Relaxed structures from a DFT study of a Ge vacancy near the interface of SiO2 on Ge(001)

They can include metastable forms and reference structures, such as a clean host or a free molecule. Learned potentials proposed many of the starting structures, and made any amorphous part.

A periodic cell (Ge95H4O71Si30, charge -3, net moment 1 μB), relaxed in r2SCAN:
200
Lattice="11.3532 0 0 0 11.3532 0 -0.0758 -0.4005 28.642" pbc="T T T"
O 0.012 5.602 0.372
O 5.637 11.14 0.392
Ge 9.823 10.008 0.686
Ge 6.867 6.801 0.792
Ge 10.261 4.313 0.897
Ge 6.685 1.066 1.037
Ge 3.663 3.619 1.095
Ge 4.53 9.974 1.136
Ge 2.012 1.782 1.158
Ge 1.144 6.707 1.177
Ge 8.434 5.447 2.14
Ge 11.183 8.496 2.197
Ge 0.059 2.685 2.33
Ge 8.451 11.229 2.278
Ge 5.489 2.668 2.403
Ge 5.69 8.273 2.383
Ge 2.874 11.233 2.434
Ge 2.736 5.403 2.471
Ge 9.825 6.949 3.627
Ge 9.914 1.262 3.695
Ge 7.063 4.067 3.678
Ge 1.349 9.763 3.695
Ge 4.216 6.876 3.769
Ge 7.129 9.727 3.765
Ge 4.258 1.209 3.935
Ge 1.346 4.045 3.928
Ge 8.495 2.673 5.128
Ge 2.778 8.333 5.136
Ge 11.328 11.187 5.144
Ge 5.68 5.48 5.157
Ge 11.267 5.561 5.153
Ge 8.516 8.316 5.182
Ge 5.709 11.134 5.233
Ge 2.817 2.632 5.295
Ge 1.375 1.202 6.645
Ge 7.118 1.239 6.607
Ge 4.281 4.075 6.631
Ge 9.885 4.111 6.576
Ge 1.384 6.912 6.597
Ge 7.076 6.904 6.601
Ge 4.216 9.725 6.588
Ge 9.946 9.741 6.595
Ge 5.714 2.66 8.043
Ge 11.324 2.691 7.99
Ge 2.835 5.501 8.011
Ge 8.499 5.5 8.037
Ge -0.002 8.325 8.038
Ge 5.637 8.311 8.001
Ge 2.814 11.132 8.039
Ge 8.528 11.169 8.008
Ge 4.252 1.228 9.42
Ge 9.924 1.27 9.411
Ge 1.419 4.069 9.438
Ge 7.072 9.738 9.397
Ge 7.126 4.082 9.495
Ge 4.242 6.904 9.456
Ge 9.933 6.897 9.481
Ge 1.412 9.702 9.488
Ge 8.465 8.324 10.848
Ge -0.025 11.196 10.797
Ge 5.669 11.15 10.822
Ge 2.844 2.639 10.854
Ge 8.577 2.667 10.909
Ge 0.028 5.473 10.904
Ge 5.669 5.498 10.869
Ge 2.832 8.272 10.926
Ge 1.43 1.162 12.242
Ge 7.087 1.224 12.229
Ge 9.878 9.809 12.195
Ge 4.297 4.035 12.279
Ge 7.078 6.901 12.321
Ge 4.286 9.72 12.277
Ge 10.06 4.015 12.396
Ge 1.458 6.812 12.409
Ge -0.031 8.431 13.556
Ge 2.89 -0.188 13.666
Ge 8.443 -0.17 13.682
Ge 5.682 2.58 13.689
Ge 8.486 5.409 13.681
Ge 0.173 2.525 13.827
Ge 5.614 8.308 13.767
Ge 2.968 5.34 13.863
Ge 9.815 7.053 14.882
Ge 9.873 1.243 15.104
Ge 3.882 1.57 15.081
Ge 6.971 4.099 15.134
Ge 1.435 9.75 15.066
Ge 6.892 9.91 15.142
Ge 4.33 6.821 15.285
Ge 1.866 3.573 15.453
O 0.574 4.715 15.992
Ge 0.28 6.413 16.339
Ge 2.336 7.859 16.328
Ge 8.621 8.616 16.304
Ge 8.81 3.044 16.356
Ge 11.075 10.917 16.411
Ge 5.323 0.076 16.464
H 9.908 4.077 16.557
Ge 5.385 5.08 16.797
O 10.064 9.514 16.773
O 2.176 2.95 17.219
O 6.49 1.06 17.381
O 6.774 5.831 17.784
H 2.517 8.275 17.794
O 4.518 10.482 17.789
O 10.781 6.392 17.924
O 8.199 8.055 17.923
O -0.034 -0.012 18.143
O 8.528 2.51 18.058
O 5.563 8.08 18.213
Si 6.943 7.247 18.503
Si 7.104 1.965 18.558
Si 2.194 3.547 18.706
O 1.396 4.941 18.758
O 6.147 3.207 18.928
Si 5.07 9.453 18.901
Si 0.132 5.803 19.234
O 8.875 10.648 19.189
O 3.677 3.862 19.287
Si 10.477 10.809 19.407
O 6.331 10.045 19.715
O 7.217 1.137 19.945
O 1.571 2.589 19.899
Si 5.122 3.846 19.963
O 3.931 9.071 19.985
O 10.981 9.38 19.973
O 10.423 4.947 20.104
O 0.755 7.019 20.098
O 7.205 7.2 20.138
Si 7.589 10.936 20.122
O 5.528 5.342 20.393
O 10.703 0.52 20.601
Si 0.408 8.359 20.899
Si 6.803 5.994 21.134
O 9.387 2.746 21.18
O 8.032 4.955 21.241
Si 9.518 4.353 21.287
O 5.143 3.064 21.385
O 3.311 6.864 21.405
Si 3.329 8.492 21.352
O 1.796 9.011 21.446
Si 1.602 2.972 21.477
O 1.665 4.612 21.569
Si 10.354 1.575 21.742
O 7.912 10.67 21.686
O 0.357 2.292 22.233
O 10.933 7.867 22.215
O 2.862 2.432 22.334
Si 2.597 5.724 22.313
O 4.182 9.049 22.615
Si 4.194 3.282 22.674
O 10.26 4.676 22.705
O 6.387 6.409 22.663
O 9.659 0.794 22.99
O 3.776 4.825 22.993
Si 8.191 0.119 23.061
O 7.131 1.324 23.284
O 1.657 6.524 23.365
O 4.824 0.134 23.454
Si 0.311 7.414 23.593
Si 4.365 10.007 23.899
O 4.973 2.705 23.953
Si 5.74 1.296 24.098
O 8.27 5.373 24.129
Si 9.856 5.165 24.185
Si 7.012 6.361 24.165
O 0.679 8.788 24.336
O 8.009 10.416 24.272
O 10.643 6.544 24.488
O 7.542 7.841 24.518
O 2.945 10.172 24.639
O 5.543 9.452 24.873
Si 7.149 9.303 25.073
O 10.153 4.118 25.386
O 6.087 5.788 25.386
Si 1.7 9.459 25.367
O 6.026 1.037 25.676
O 8.253 2.41 26.042
O 0.853 10.526 26.243
O 2.312 8.287 26.296
Si 9.149 3.657 26.581
O 7.596 9.382 26.632
Si 6.801 2.042 26.689
O 5.944 3.435 26.715
H 9.622 7.872 26.655
Si 6.473 4.973 26.763
O 8.104 4.879 26.915
Si 8.618 8.49 27.552
O 9.904 3.209 27.924
Si 2.48 8.278 27.902
Si 0.828 10.785 27.85
O 1.675 0.777 28.122
O 7.064 1.435 28.141
O 5.846 5.666 28.084
H 3.931 3.551 28.291
O 3.979 8.692 28.302
O 2.049 6.832 28.429
O 7.844 7.395 28.413
O 1.494 9.438 28.512
O 10.736 10.919 28.548

A periodic cell (Ge95H4O71Si30, charge -3, net moment 1 μB), relaxed in r2SCAN:
200
Lattice="11.3532 0 0 0 11.3532 0 -0.0758 -0.4005 28.642" pbc="T T T"
O -0.002 5.668 0.342
O 5.645 11.191 0.351
Ge 9.828 10.072 0.68
Ge 6.931 6.877 0.787
Ge 10.282 4.359 0.891
Ge 6.702 1.096 1.024
Ge 3.655 3.659 1.045
Ge 2.004 1.827 1.123
Ge 1.149 6.765 1.132
Ge 4.521 10.025 1.067
Ge 8.445 5.476 2.136
Ge 11.188 8.54 2.171
Ge 0.057 2.72 2.306
Ge 5.667 8.32 2.333
Ge 8.442 11.262 2.281
Ge 5.477 2.704 2.357
Ge 2.724 5.443 2.417
Ge 2.864 11.27 2.38
Ge 7.039 4.103 3.645
Ge 9.83 6.991 3.6
Ge 9.904 1.307 3.671
Ge 4.199 6.911 3.715
Ge 1.343 9.813 3.659
Ge 7.108 9.755 3.733
Ge 4.239 1.245 3.885
Ge 1.338 4.091 3.882
Ge 8.462 2.7 5.094
Ge 5.641 5.507 5.118
Ge 11.236 5.581 5.12
Ge 8.487 8.334 5.146
Ge 2.752 8.356 5.088
Ge 11.3 11.217 5.112
Ge 2.783 2.662 5.248
Ge 5.675 11.151 5.188
Ge 9.85 4.131 6.541
Ge 1.347 6.946 6.55
Ge 4.181 9.745 6.543
Ge 9.906 9.768 6.549
Ge 1.339 1.241 6.601
Ge 7.082 1.258 6.559
Ge 4.231 4.101 6.587
Ge 7.041 6.925 6.552
Ge 5.649 2.666 7.985
Ge 11.271 2.696 7.966
Ge 2.772 5.513 7.971
Ge 8.446 5.513 7.988
Ge 5.597 8.323 7.954
Ge 11.306 8.354 7.991
Ge 2.768 11.155 7.981
Ge 8.479 11.179 7.966
Ge 4.199 1.232 9.376
Ge 9.871 1.256 9.383
Ge 1.357 4.083 9.407
Ge 7.062 4.08 9.42
Ge 4.2 6.916 9.399
Ge 9.881 6.918 9.413
Ge 1.362 9.749 9.431
Ge 7.02 9.751 9.362
Ge 11.293 -0.141 10.799
Ge 2.777 2.623 10.807
Ge 8.477 2.653 10.831
Ge 5.614 5.485 10.807
Ge 11.276 5.478 10.848
Ge 2.781 8.309 10.824
Ge 8.429 8.346 10.8
Ge 5.605 11.151 10.793
Ge 7.032 1.204 12.211
Ge 4.2 4.066 12.209
Ge 7.022 6.922 12.243
Ge 4.189 9.744 12.245
Ge 9.824 9.813 12.195
Ge 1.281 1.284 12.264
Ge 9.952 3.957 12.302
Ge 1.421 6.849 12.256
Ge 11.292 8.375 13.491
Ge 2.737 -0.165 13.612
Ge 5.583 2.582 13.604
Ge 8.423 5.402 13.581
Ge 8.424 -0.149 13.707
Ge 2.677 5.221 13.74
Ge 5.586 8.33 13.697
Ge 0.247 2.879 13.874
Ge 9.986 6.813 14.84
Ge 9.927 1.313 15.024
Ge 6.936 4.043 15.045
Ge 4.165 6.814 15.002
Ge 1.334 9.732 15.024
Ge 3.91 1.438 15.065
Ge 6.959 9.78 15.131
Ge 2.886 3.673 16.211
Ge 2.356 7.893 16.245
Ge 8.712 8.384 16.233
Ge 8.749 3.027 16.345
Ge 0.555 6.167 16.301
Ge 5.387 -0.031 16.445
O 1.316 4.579 16.45
Ge 10.975 10.881 16.387
H 9.8 4.129 16.527
Ge 5.257 5.143 16.491
O 9.954 9.493 16.822
O 6.467 1.043 17.378
O 2.51 2.656 17.723
H 2.622 8.258 17.709
O 6.416 5.652 17.847
O 10.954 6.208 17.831
O 8.231 7.639 17.771
O 4.548 10.43 17.783
O -0.028 -0.05 18.107
O 8.31 2.719 18.07
O 5.657 8.069 18.174
Si 6.904 7.06 18.46
Si 6.96 2.001 18.571
Si 5.142 9.415 18.883
O 5.824 3.077 18.992
Si 2.241 3.397 19.111
O 0.989 4.394 19.15
O 8.936 10.669 19.237
Si 0.063 5.688 19.268
Si 10.546 10.78 19.413
O 3.556 4.281 19.479
O 6.397 10.039 19.675
O 7.228 1.161 19.936
O 11.029 9.318 19.924
O 0.843 6.924 19.999
O 4.037 8.986 19.982
Si 4.987 3.886 20.086
O 7.269 7.029 20.083
Si 7.618 10.962 20.112
O 10.154 5.247 20.178
O 2.023 2.386 20.383
O 10.848 0.493 20.605
O 5.558 5.288 20.586
Si 0.485 8.272 20.808
O 9.584 2.762 21.11
Si 6.859 5.949 21.218
Si 9.512 4.362 21.346
O 7.969 4.799 21.438
Si 3.391 8.488 21.355
O 1.847 8.972 21.353
O 4.863 3.029 21.464
O 3.378 6.865 21.495
Si 10.456 1.546 21.742
O 7.895 10.667 21.681
O 1.744 4.577 21.834
Si 1.727 2.925 21.882
O 11.031 7.786 22.144
O 0.395 2.224 22.422
Si 2.687 5.759 22.462
O 4.189 9.157 22.604
O 6.486 6.512 22.713
O 10.288 4.652 22.754
O 9.693 0.76 22.942
Si 4.233 3.363 22.917
Si 8.225 0.105 23.043
O 2.849 2.527 22.975
O 3.899 4.936 23.179
O 7.203 1.333 23.283
O 4.843 0.247 23.503
O 1.752 6.616 23.471
Si 0.367 7.463 23.575
Si 4.371 10.104 23.897
Si 5.842 1.346 24.138
O 5.224 2.831 24.055
Si 9.915 5.211 24.216
O 8.332 5.436 24.2
Si 7.059 6.402 24.233
O 0.665 8.891 24.255
O 8.043 10.418 24.267
O 10.697 6.601 24.477
O 7.546 7.876 24.648
O 2.944 10.256 24.631
O 5.547 9.525 24.864
Si 7.146 9.367 25.106
Si 1.675 9.541 25.316
O 10.228 4.187 25.433
O 6.129 5.782 25.433
O 6.13 1.038 25.707
O 8.319 2.458 26.037
O 2.261 8.348 26.24
O 0.821 10.593 26.207
Si 9.209 3.698 26.598
H 9.638 8.016 26.618
Si 6.89 2.058 26.715
O 7.581 9.5 26.668
O 6.011 3.435 26.793
Si 6.525 4.98 26.811
O 8.156 4.903 26.964
Si 8.627 8.586 27.537
Si 2.459 8.341 27.842
Si 0.811 10.846 27.814
O 9.951 3.216 27.937
O 1.665 0.834 28.084
O 5.898 5.673 28.138
O 7.191 1.437 28.155
H 3.909 3.581 28.237
O 3.963 8.767 28.221
O 2.051 6.893 28.383
O 7.88 7.438 28.358
O 10.732 -0.367 28.539
O 1.476 9.494 28.468

A periodic cell (Ge95H4O71Si30, charge +1, net moment 1 μB), relaxed in r2SCAN:
200
Lattice="11.3532 0 0 0 11.3532 0 -0.0758 -0.4005 28.642" pbc="T T T"
O 0.012 5.603 0.394
O 5.651 11.106 0.421
Ge 9.868 10.033 0.611
Ge 6.897 6.855 0.849
Ge 10.273 4.307 0.899
Ge 6.692 1.059 1.004
Ge 3.691 3.625 1.097
Ge 1.165 6.72 1.138
Ge 4.534 9.95 1.147
Ge 2.038 1.789 1.155
Ge 8.454 5.443 2.176
Ge 11.199 8.502 2.176
Ge 8.467 11.208 2.245
Ge 0.068 2.668 2.332
Ge 5.501 2.651 2.409
Ge 2.876 11.226 2.435
Ge 2.742 5.408 2.458
Ge 5.665 8.258 2.45
Ge 9.852 6.959 3.624
Ge 9.916 1.239 3.679
Ge 7.064 4.055 3.684
Ge 1.352 9.757 3.688
Ge 4.198 6.851 3.801
Ge 7.147 9.726 3.759
Ge 4.264 1.193 3.93
Ge 1.348 4.05 3.91
Ge 8.49 2.642 5.131
Ge 5.666 5.444 5.189
Ge 11.249 5.545 5.172
Ge 2.757 8.315 5.156
Ge 8.518 8.298 5.2
Ge 5.709 11.104 5.246
Ge 11.32 11.165 5.155
Ge 2.806 2.618 5.296
Ge 1.373 1.182 6.642
Ge 7.12 1.209 6.613
Ge 9.874 4.076 6.581
Ge 1.364 6.901 6.613
Ge 7.073 6.876 6.6
Ge 4.214 9.691 6.595
Ge 9.947 9.717 6.607
Ge 4.266 4.034 6.651
Ge 11.312 2.653 8.012
Ge 2.81 5.464 8.03
Ge 5.629 8.272 8.023
Ge 8.521 11.132 8.033
Ge 5.687 2.599 8.074
Ge 8.472 5.458 8.052
Ge -0.016 8.308 8.085
Ge 2.808 11.103 8.052
Ge 9.927 1.222 9.43
Ge 7.07 9.694 9.413
Ge 4.246 1.154 9.465
Ge 1.41 4.024 9.456
Ge 7.093 4.037 9.503
Ge 4.231 6.856 9.462
Ge 9.909 6.853 9.483
Ge 1.419 9.697 9.522
Ge 2.836 2.586 10.888
Ge 8.531 2.6 10.908
Ge 0.001 5.433 10.909
Ge 5.628 5.438 10.908
Ge 2.844 8.243 10.939
Ge 8.454 8.282 10.874
Ge 5.663 11.065 10.892
Ge -0.013 11.192 10.868
Ge 9.886 9.758 12.206
Ge 1.455 1.158 12.338
Ge 7.075 1.171 12.27
Ge 4.272 3.967 12.333
Ge 7.032 6.868 12.328
Ge 10.009 3.963 12.358
Ge 1.434 6.799 12.372
Ge 4.285 9.625 12.365
Ge 8.509 5.432 13.647
Ge -0.019 8.396 13.585
Ge 2.939 11.136 13.742
Ge 8.449 11.1 13.701
Ge 5.582 2.436 13.764
Ge 2.821 5.259 13.833
Ge 0.111 2.569 13.871
Ge 5.652 8.218 13.907
Ge 9.893 6.953 14.912
Ge 7.268 3.778 14.996
Ge 9.966 1.069 15.102
Ge 1.487 9.681 15.084
Ge 7.015 9.797 15.232
Ge 3.867 1.466 15.283
Ge 4.063 6.786 15.281
Ge 1.372 4.022 15.557
Ge 0.32 6.153 16.335
Ge 5.431 -0.022 16.425
Ge 9.041 2.857 16.389
Ge 8.77 8.535 16.422
Ge 2.199 7.81 16.466
Ge 11.205 10.848 16.465
H 10.102 3.941 16.57
O 4.705 5.726 16.635
O 10.227 9.424 16.794
Ge 6.227 4.925 16.876
O 1.979 3.159 17.08
O 6.533 1.155 17.228
O 4.635 10.4 17.738
O 10.633 6.159 17.805
O 7.22 5.872 17.939
H 2.517 8.194 17.906
O 8.51 2.616 18.075
O 8.382 8.171 18.103
O 0.028 0.008 18.157
O 5.743 8.037 18.273
Si 7.048 2.057 18.446
O 6.077 3.423 18.591
Si 2.145 3.667 18.619
O 1.325 5.035 18.735
Si 7.151 7.329 18.677
Si 5.175 9.424 18.907
O 3.681 4.032 19.005
O 8.869 10.966 19.119
Si -0.003 5.813 19.212
Si 10.471 10.916 19.424
O 6.413 10.091 19.692
O 6.998 1.281 19.849
O 1.637 2.665 19.808
Si 5.07 3.998 19.789
O 0.566 7.13 19.923
O 3.994 9.068 19.933
O 10.797 9.452 20.013
Si 7.57 -0.232 20.079
O 10.352 4.95 20.128
O 5.564 5.453 20.257
O 7.326 7.236 20.297
O 10.807 0.601 20.599
Si 0.329 8.422 20.844
O 5.1 3.138 21.145
O 9.372 2.72 21.204
Si 6.799 5.984 21.185
Si 9.472 4.328 21.328
O 7.961 4.873 21.256
O 3.262 6.923 21.328
Si 3.295 8.55 21.285
O 1.76 9.072 21.263
Si 1.632 3.031 21.405
O 1.677 4.671 21.482
O 7.96 10.873 21.616
Si 10.408 1.607 21.768
O 0.395 2.386 22.19
O 2.905 2.47 22.223
O 10.97 7.875 22.197
Si 2.604 5.769 22.258
Si 4.235 3.33 22.523
O 4.108 9.128 22.562
O 10.222 4.678 22.726
O 6.326 6.334 22.699
O 3.82 4.867 22.856
O 9.752 0.804 23.019
Si 8.255 0.186 23.06
O 7.215 1.396 23.307
O 1.682 6.531 23.345
O 4.873 0.195 23.381
Si 0.344 7.434 23.58
O 5.066 2.785 23.773
Si 4.364 10.085 23.842
Si 5.778 1.363 24.036
Si 9.855 5.199 24.209
O 8.264 5.399 24.17
Si 6.992 6.366 24.193
O 8.027 10.425 24.206
O 0.738 8.81 24.308
O 7.517 7.864 24.445
O 10.662 6.575 24.472
O 2.963 10.271 24.617
O 5.543 9.504 24.801
Si 7.144 9.327 25.003
Si 1.742 9.511 25.339
O 10.156 4.172 25.427
O 6.094 5.846 25.458
O 5.981 1.137 25.631
O 8.227 2.473 26.053
O 0.872 10.546 26.24
O 2.387 8.353 26.271
Si 9.141 3.7 26.603
O 7.592 9.38 26.572
Si 6.77 2.094 26.675
H 9.505 7.715 26.668
O 5.93 3.494 26.774
Si 6.483 5.02 26.821
O 8.114 4.929 26.985
Si 8.587 8.5 27.518
Si 0.879 10.809 27.838
O 9.882 3.208 27.948
Si 2.503 8.287 27.873
O 1.731 0.799 28.125
O 7.022 1.424 28.109
O 5.886 5.713 28.167
H 3.966 3.558 28.299
O 4.003 8.625 28.349
O 2.011 6.841 28.364
O 1.543 9.461 28.506
O 10.807 -0.388 28.585
O 7.801 7.611 28.597

A periodic cell (Ge95H4O71Si30), relaxed in r2SCAN:
200
Lattice="11.3532 0 0 0 11.3532 0 -0.0758 -0.4005 28.642" pbc="T T T"
O 0.017 5.628 0.383
O 5.67 11.13 0.413
Ge 9.855 10.054 0.635
Ge 6.921 6.846 0.836
Ge 10.277 4.329 0.888
Ge 6.701 1.081 1.022
Ge 3.689 3.646 1.096
Ge 1.164 6.74 1.149
Ge 4.538 9.98 1.13
Ge 2.043 1.81 1.161
Ge 8.456 5.438 2.172
Ge 11.201 8.521 2.173
Ge 0.075 2.697 2.32
Ge 8.466 11.236 2.259
Ge 5.504 2.673 2.401
Ge 5.681 8.282 2.404
Ge 2.888 11.247 2.426
Ge 2.743 5.429 2.455
Ge 9.858 6.969 3.617
Ge 9.932 1.264 3.678
Ge 7.071 4.063 3.689
Ge 1.364 9.775 3.682
Ge 4.22 6.874 3.776
Ge 7.149 9.74 3.753
Ge 4.274 1.216 3.926
Ge 1.359 4.068 3.909
Ge 8.505 2.659 5.123
Ge 2.779 8.333 5.13
Ge 11.335 11.187 5.138
Ge 5.682 5.472 5.168
Ge 11.264 5.563 5.153
Ge 8.528 8.317 5.174
Ge 5.719 11.126 5.225
Ge 2.823 2.642 5.28
Ge 1.386 1.212 6.624
Ge 7.131 1.227 6.6
Ge 4.281 4.066 6.641
Ge 9.891 4.1 6.569
Ge 1.383 6.921 6.593
Ge 7.087 6.903 6.585
Ge 4.224 9.719 6.577
Ge 9.954 9.739 6.589
Ge 5.707 2.628 8.047
Ge -0.015 2.681 7.984
Ge 2.824 5.491 8.012
Ge 8.495 5.488 8.021
Ge 0.002 8.332 8.048
Ge 5.648 8.304 7.986
Ge 2.818 11.137 8.017
Ge 8.534 11.154 8.008
Ge 4.254 1.189 9.433
Ge 9.953 1.242 9.398
Ge 1.422 4.051 9.446
Ge 4.25 6.904 9.431
Ge 7.083 9.716 9.396
Ge 7.127 4.065 9.474
Ge 9.933 6.879 9.459
Ge 1.423 9.737 9.481
Ge 5.657 5.474 10.843
Ge 8.49 8.316 10.841
Ge 5.68 11.111 10.839
Ge -0.013 11.199 10.842
Ge 2.853 2.61 10.863
Ge 8.594 2.639 10.861
Ge 0.029 5.477 10.889
Ge 2.852 8.302 10.879
Ge 7.146 1.182 12.192
Ge 9.89 9.781 12.228
Ge 1.417 1.202 12.308
Ge 4.261 4.061 12.266
Ge 1.471 6.872 12.32
Ge 7.069 6.892 12.275
Ge 4.28 9.699 12.316
Ge 10.047 3.994 12.353
Ge 5.742 2.592 13.562
Ge 8.535 5.454 13.614
Ge 0.002 8.394 13.571
Ge 2.816 11.103 13.702
Ge 8.446 11.134 13.703
Ge 2.745 5.261 13.77
Ge 5.675 8.275 13.79
Ge 0.118 2.578 13.887
Ge 10.008 6.873 14.919
Ge 4.143 1.39 14.959
Ge 7.197 3.908 15.033
Ge 9.914 1.132 15.127
Ge 4.091 6.831 15.108
Ge 1.44 9.658 15.148
Ge 7.007 9.781 15.211
O 3.298 2.903 15.372
Ge 1.638 3.66 15.648
Ge 5.803 5.458 16.242
Ge 0.462 5.942 16.325
Ge 8.95 2.92 16.449
Ge 2.248 7.734 16.44
Ge 8.778 8.445 16.352
Ge 5.483 -0.015 16.525
Ge 11.115 10.848 16.483
H 10.014 4.011 16.579
O 10.119 9.444 16.862
O 6.63 1.066 17.338
O 1.631 2.866 17.346
O 6.702 5.852 17.697
O 10.779 6.151 17.802
O 4.572 10.529 17.845
H 2.62 8.124 17.87
O 8.267 7.927 17.963
O 8.543 2.576 18.148
O -0.016 -0.001 18.175
O 5.604 8.121 18.163
Si 6.932 7.255 18.526
Si 7.101 1.985 18.583
O 6.095 3.214 18.829
Si 2.068 3.489 18.767
O 3.656 3.833 18.915
O 1.36 4.925 18.898
Si 5.101 9.459 18.938
Si 0.043 5.774 19.244
O 8.867 10.773 19.177
Si 10.469 10.869 19.452
O 6.384 10.004 19.737
Si 4.992 3.825 19.819
O 7.12 1.152 19.963
O 0.614 7.079 19.987
O 3.948 9.04 19.971
O 10.882 9.422 20.02
O 1.67 2.576 20.061
O 10.304 4.962 20.107
O 7.133 7.114 20.134
Si 7.59 10.971 20.149
O 5.428 5.301 20.31
O 10.744 0.583 20.622
Si 0.354 8.38 20.885
Si 6.692 5.905 21.128
O 9.347 2.721 21.218
O 4.86 3.033 21.221
O 7.913 4.858 21.222
Si 9.431 4.332 21.305
Si 3.296 8.521 21.348
O 3.264 6.895 21.409
O 1.763 9.036 21.363
Si 1.585 3.004 21.629
O 1.644 4.647 21.642
O 7.945 10.681 21.692
Si 10.346 1.584 21.799
O 10.943 7.856 22.217
O 0.303 2.348 22.322
Si 2.591 5.765 22.363
O 2.79 2.483 22.569
O 4.135 9.12 22.596
Si 4.165 3.32 22.665
O 10.185 4.709 22.695
O 6.293 6.327 22.651
O 9.688 0.754 23.029
O 3.805 4.878 22.984
Si 8.214 0.096 23.093
O 7.169 1.311 23.284
O 4.807 0.206 23.44
O 1.668 6.573 23.422
Si 0.301 7.442 23.616
O 5.109 2.798 23.846
Si 4.327 10.082 23.884
Si 5.765 1.344 24.07
O 8.223 5.392 24.138
Si 9.813 5.2 24.185
Si 6.94 6.346 24.154
O 0.644 8.829 24.347
O 8.001 10.397 24.297
O 7.438 7.849 24.436
O 10.612 6.572 24.485
O 2.902 10.249 24.612
O 5.495 9.514 24.864
Si 7.092 9.293 25.056
O 10.133 4.159 25.385
O 6.053 5.808 25.421
Si 1.679 9.517 25.357
O 5.997 1.113 25.661
O 8.228 2.466 26.047
O 2.325 8.354 26.279
O 0.837 10.571 26.258
Si 9.136 3.703 26.583
H 9.584 7.811 26.637
O 7.536 9.301 26.624
Si 6.782 2.088 26.692
O 5.933 3.484 26.791
Si 6.473 5.018 26.799
O 8.105 4.934 26.94
Si 8.624 8.491 27.532
O 9.89 3.237 27.928
Si 2.488 8.314 27.88
Si 0.858 10.832 27.858
O 1.723 0.815 28.13
O 7.063 1.437 28.127
O 5.895 5.743 28.135
H 3.961 3.574 28.296
O 3.992 8.695 28.307
O 2.044 6.864 28.395
O 1.517 9.477 28.517
O 10.789 -0.36 28.605
O 7.947 7.488 28.582
